ZrTiSe2Te2 (space group P2/m), 2D slab, 1 layer | DFT-LDA | work function: 5.27 eV
Sc3MnAl3Si2 (space group P31m), Sn_Si center, 1 in 6 | DFT (r2SCAN) (remark: not the ground state) | lattice constant a: 6.665 Å | lattice constant c: 4.058 Å | mean distance from the doped site to its 9 nearest neighbours: 2.847 Å | change in volume per atom: 2.335 %
CdI2 (space group P-3m1), 2D slab, 4 layers | DFT-LDA | ionization potential: 6.53 eV
HfPd2P2 (space group P-3m1) | hybrid DFT (HSE06) (remark: doubtful: it includes the strain energy of another functional's geometry) | formation energy: -0.88 eV per atom
Y3Pd2Zn (space group P-3m1), neutral Y vacancy (next to 7 Pd, 6 Y and 1 Zn), 36-atom cell | GAM | density of states within about 0.4 eV of the Fermi level: 0.766 states/eV per atom
InAl2P2Sb (space group P3m1), (11-20) surface, 4.1 Å film | HSE12 | theoretical band gap: 2.70 eV
La3Au2Si4 (010) (space group C2/m), 8.5 Å film | hybrid DFT (HSE06) | theoretical band gap: 0.00 eV
Hf2Te3 (10-10) (space group R-3), 7.9 Å film | DFT (r2SCAN) | mean distance to the nearest neighbour: 2.749 Å | distance between the film's outermost nuclei: 7.175 Å | shortest distance between two atoms: 2.673 Å
CrFe4Ir4 (space group I4/mmm) | MACE-MPA-0 (machine-learned potential) | bulk modulus: 202 GPa
Ir2ZnGa (space group Fm-3m), Sn substituting for Ga, 1 in 8 | DFT (PBEsol) | substitution energy: 0.68 eV
Ca3RhCu (001) (space group Pmmn), 19.4 Å film | optB88-vdW | work function: 3.49 eV
YbPdTl (space group P31m), Ga_Tl center, 1 in 9 | DFT-LDA (remark: doubtful: it includes the strain energy of another functional's geometry) | substitution energy: -0.45 eV
MgBe2Se3 (010) (space group Cc), 5.8 Å film | HSEsol | ionization potential: 6.27 eV
IrO3 (space group R-3c), V_Ir^0 center, 32-atom cell | DFT (PBEsol) | density of states within about 0.4 eV of the Fermi level: 0.478 states/eV per atom
YFeIn5 (space group Pmmm), Hf_Y center, 1 in 4 | hybrid DFT (HSE06) | density of states within about 0.4 eV of the Fermi level: 0.296 states/eV per atom | net spin moment of the cell: 0.002 μB | largest spin moment on one atom: 2.824 μB
CaPdIn (space group P31m), Pt_Pd center (next to 3 Ca and 6 In), 1 in 9 | r²SCAN+SOC | density of states within about 0.4 eV of the Fermi level: 0.462 states/eV per atom
Sb4SiS8 (space group F-43m) | TPSSh | theoretical band gap: 1.56 eV
Pd2Cu2Ag3 (space group Cm) | EAM (force field) | bulk modulus: 137 GPa
TiAl3 (space group I4/mmm), Cd substituting for Ti (site 2 of 2), 12.5% Cd | HSE12s | density of states within about 0.4 eV of the Fermi level: 0.270 states/eV per atom
Ti2WAl (110) (space group Fm-3m), 4.5 Å film | hybrid DFT (HSE06) | density of states within about 0.2 eV of the Fermi level: 0.998 states/eV per atom
BaSr2Zn4 (space group Immm), (100) surface, 11.0 Å film | N12 (remark: doubtful: it includes the strain energy of another functional's geometry) | surface energy: 0.57 J/m²
Nb5Te4 (101) (space group I4/m), 6.8 Å film | hybrid DFT (HSE06) | work function: 3.95 eV
Pb6S5 (110) (space group C2/m), 5.9 Å film | DFT (PBEsol) | work function: 3.16 eV
ThSi2-type YSi2 (space group I41/amd) | vdW-DF-cx | density of states within about 0.4 eV of the Fermi level: 0.438 states/eV per atom